DFT results

## SnF4(001)/ZnSe(100) junction
r²SCAN+rVV10 results
work of separation W_sep: 0.41 J m⁻²
closest atomic contact across the interface: 2.29 Å
interface dipole (ID): 1.21 eV

## Y5Ge3 on O-terminated diamond(110)
r²SCAN with HSE06 band edges results
remark: this method failed its lab check
electron barrier height: 3.15 eV
hole barrier height: 2.15 eV

## YZn(110)/ScVO4(110)
r²SCAN+rVV10 with HSE06 band edges results
remark: this method failed a lab check: a barrier's change between two metals on one substrate
electron barrier height: 0.37 eV
hole barrier height: 3.77 eV

## P63/mcm Zr5Si3(0001) on R-3c Al2O3(0001)
r²SCAN+rVV10 results
closest atomic contact across the interface: 2.27 Å
interface dipole (ID): -0.04 eV

## I41/amd YSi2(001) on R-3 CaSnO3(0001)
r²SCAN+rVV10 results
closest atomic contact across the interface: 1.69 Å
interface dipole (ID): 2.21 eV

## LiH(100)/cubic CdS(110) junction
r²SCAN+rVV10 results
work of separation W_sep: 0.50 J m⁻²
closest atomic contact across the interface: 1.93 Å
interface dipole (ID): -1.48 eV

## TiAl3(101)/CoF2(101) junction
r²SCAN+rVV10 results
remark: this method failed a lab check: work of separation
work of separation W_sep: 1.57 J m⁻²

## Cd(10-10)/ML GeS contact
r²SCAN+rVV10 results
vacuum level shift on adding the 2D layer: 0.007 eV